DFT results

MgMn3Se2Te2 (P3m1) / PBEsol+SOC / net magnetic moment: 1.87 μB/atom
Fe5In4Mn (P4/mmm, No. 123) / HSE06 / net magnetic moment: 1.70 μB/atom
LiNi5P (P4/mmm, No. 123) / LDA+SOC / net magnetic moment: 0.00 μB/atom
F6InNiTl (P312, No. 149) / TPSS / net magnetic moment: 0.22 μB/atom